Simulation summary

According to r2SCAN meta-GGA, Y₂Pd₂Ga₃ (C2/m) has a reflectance (450 nm) of 49 %, a reflectance (550 nm) of 52 %, a reflectance (633 nm) of 60 % and a reflectance (650 nm) of 61 %.
At the r2SCAN meta-GGA level, FeCo3 (P4/mmm) shows a reflectance (450 nm) of 56 %, a reflectance (550 nm) of 62 %, a reflectance (633 nm) of 64 % and a reflectance (650 nm) of 64 %.
According to r2SCAN meta-GGA, LaPd₂Al₂ (I4/mmm) has a reflectance (450 nm) of 44 %, a reflectance (550 nm) of 54 %, a reflectance (633 nm) of 63 % and a reflectance (650 nm) of 65 %.
According to r2SCAN meta-GGA, Ta₄GeP (P4/mcc) has a reflectance (450 nm) of 51 %, a reflectance (550 nm) of 51 %, a reflectance (633 nm) of 52 % and a reflectance (650 nm) of 52 %.
At the r2SCAN+rVV10 level, CuZnTe₂ (I-42d) shows a reflectance (450 nm) of 17 %, a reflectance (550 nm) of 8 %, a reflectance (633 nm) of 5 % and a reflectance (650 nm) of 10 %.
According to r2SCAN meta-GGA, Cu₂AgAu₈ (Cmmm) has a reflectance (450 nm) of 51 %, a reflectance (550 nm) of 62 %, a reflectance (633 nm) of 75 % and a reflectance (650 nm) of 78 %.
At the r2SCAN meta-GGA level, LaZnAsN (P63mc) shows a reflectance (450 nm) of 13 %, a reflectance (550 nm) of 19 %, a reflectance (633 nm) of 35 % and a reflectance (650 nm) of 41 %.
At the r2SCAN meta-GGA level, LaYGa2 (P4/mmm) shows a reflectance (450 nm) of 61 %, a reflectance (550 nm) of 64 %, a reflectance (633 nm) of 62 % and a reflectance (650 nm) of 61 %.
According to r2SCAN meta-GGA, HfNiGa₂ (Cmcm) has a reflectance (450 nm) of 46 %, a reflectance (550 nm) of 47 %, a reflectance (633 nm) of 55 % and a reflectance (650 nm) of 55 %.
At the r2SCAN meta-GGA level, CaRu₂SiAs (I4mm) shows a reflectance (450 nm) of 36 %, a reflectance (550 nm) of 47 %, a reflectance (633 nm) of 47 % and a reflectance (650 nm) of 47 %.
At the r2SCAN meta-GGA level, SrRu₂Ge₂B (P4/mmm) shows a reflectance (450 nm) of 41 %, a reflectance (550 nm) of 38 %, a reflectance (633 nm) of 44 % and a reflectance (650 nm) of 45 %.
At the r2SCAN meta-GGA level, LiSr₂Ge₃ (Fmmm) shows a reflectance (450 nm) of 40 %, a reflectance (550 nm) of 40 %, a reflectance (633 nm) of 39 % and a reflectance (650 nm) of 38 %.
At the r2SCAN meta-GGA level, Y₅AlSi₅ (Cmcm) shows a reflectance (450 nm) of 45 %, a reflectance (550 nm) of 48 %, a reflectance (633 nm) of 47 % and a reflectance (650 nm) of 47 %.
At the r2SCAN meta-GGA level, GdIr2 (Fd-3m) shows a reflectance (450 nm) of 66 %, a reflectance (550 nm) of 66 %, a reflectance (633 nm) of 67 % and a reflectance (650 nm) of 68 %.
According to r2SCAN meta-GGA, YIr₄B₄ (P4₂/n) has a reflectance (450 nm) of 45 %, a reflectance (550 nm) of 48 %, a reflectance (633 nm) of 47 % and a reflectance (650 nm) of 47 %.
At the r2SCAN meta-GGA level, LaInAl (P-6m2) shows a reflectance (450 nm) of 45 %, a reflectance (550 nm) of 44 %, a reflectance (633 nm) of 47 % and a reflectance (650 nm) of 47 %.
At the r2SCAN meta-GGA level, ScPdCuSi₂ (I-4m2) shows a reflectance (450 nm) of 46 %, a reflectance (550 nm) of 47 %, a reflectance (633 nm) of 48 % and a reflectance (650 nm) of 48 %.
According to r2SCAN meta-GGA, RhCu₅ (Cmmm) has a reflectance (450 nm) of 59 %, a reflectance (550 nm) of 63 %, a reflectance (633 nm) of 67 % and a reflectance (650 nm) of 67 %.
According to r2SCAN meta-GGA, Ca2NiAuN (P4/mmm) has a reflectance (450 nm) of 43 %, a reflectance (550 nm) of 51 %, a reflectance (633 nm) of 52 % and a reflectance (650 nm) of 52 %.
According to r2SCAN meta-GGA, Mg₂IrAu (P4/mmm) has a reflectance (450 nm) of 53 %, a reflectance (550 nm) of 65 %, a reflectance (633 nm) of 73 % and a reflectance (650 nm) of 73 %.
According to r2SCAN meta-GGA, Ti₂NiPt (Pmmn) has a reflectance (450 nm) of 53 %, a reflectance (550 nm) of 51 %, a reflectance (633 nm) of 55 % and a reflectance (650 nm) of 55 %.
According to r2SCAN meta-GGA, YFe6Sn6 (P6/mmm) has a reflectance (450 nm) of 48 %, a reflectance (550 nm) of 52 %, a reflectance (633 nm) of 52 % and a reflectance (650 nm) of 53 %.
At the r2SCAN meta-GGA level, ScTiSi (P-62m) shows a reflectance (450 nm) of 50 %, a reflectance (550 nm) of 47 %, a reflectance (633 nm) of 47 % and a reflectance (650 nm) of 49 %.
At the r2SCAN meta-GGA level, Au₄Zn₅ (I4/mmm) shows a reflectance (450 nm) of 74 %, a reflectance (550 nm) of 78 %, a reflectance (633 nm) of 80 % and a reflectance (650 nm) of 80 %.
According to r2SCAN+U, Ba₂LaFe₂O₇ (I4/mmm) has a reflectance (450 nm) of 18 %, a reflectance (550 nm) of 14 %, a reflectance (633 nm) of 13 % and a reflectance (650 nm) of 12 %.
At the r2SCAN meta-GGA level, SrYPt₂Ga₂ (P-3m1) shows a reflectance (450 nm) of 40 %, a reflectance (550 nm) of 57 %, a reflectance (633 nm) of 64 % and a reflectance (650 nm) of 64 %.
At the r2SCAN meta-GGA level, Ca₂PdAl₃ (R-3m) shows a reflectance (450 nm) of 59 %, a reflectance (550 nm) of 66 %, a reflectance (633 nm) of 65 % and a reflectance (650 nm) of 65 %.
According to r2SCAN meta-GGA, Rb₂AgPdF₆ (Fm-3m) has a reflectance (450 nm) of 33 %, a reflectance (550 nm) of 28 %, a reflectance (633 nm) of 8 % and a reflectance (650 nm) of 6 %.
According to r2SCAN meta-GGA, YNi₃Si (P4mm) has a reflectance (450 nm) of 57 %, a reflectance (550 nm) of 61 %, a reflectance (633 nm) of 63 % and a reflectance (650 nm) of 63 %.
At the r2SCAN meta-GGA level, La5Pt6 (Cmmm) shows a reflectance (450 nm) of 49 %, a reflectance (550 nm) of 46 %, a reflectance (633 nm) of 45 % and a reflectance (650 nm) of 45 %.
At the r2SCAN meta-GGA level, Sc₄Pd₂Zn (R-3m) shows a reflectance (450 nm) of 33 %, a reflectance (550 nm) of 41 %, a reflectance (633 nm) of 48 % and a reflectance (650 nm) of 51 %.
At the r2SCAN meta-GGA level, Sc3GaC (Pm-3m) shows a reflectance (450 nm) of 57 %, a reflectance (550 nm) of 47 %, a reflectance (633 nm) of 44 % and a reflectance (650 nm) of 43 %.